Compound, Symmetry, Method, Remark, Result
BiAuK2, Cmcm, HSE06 + spin-orbit coupling, -, ratio of a-axis electrical conductivity to relaxation time at 900 K without doping 0.0018 ×10¹⁸ per Ω m s; b-axis electrical conductivity per relaxation time σ/τ of the undoped material at 900 K 0.0035 ×10¹⁸ per Ω m s; ratio of c-axis electrical conductivity to relaxation time at 900 K without doping 0.0095 ×10¹⁸ per Ω m s
SrZrN2, R-3m, r²SCAN + spin-orbit coupling, "The undoped crystal's own electrons and holes change the coefficient by 10 μV/K or more up to 10¹⁸ per cm³ at 600 K and up to 10¹⁹ at 900 K, and the second set's often at heavier doping and lower temperature too. Those values, of which some even have their sign reversed, hang on the gap, and on giving electrons and holes the same relaxation time. r2SCAN usually makes a gap too narrow. HSE06 gives these bands a gap of 1.15 eV", intrinsic σ/τ at 300 K 1.6e-05 ×10¹⁸ per Ω m s; intrinsic σ/τ at 600 K 0.019 ×10¹⁸ per Ω m s; intrinsic σ/τ at 900 K 0.27 ×10¹⁸ per Ω m s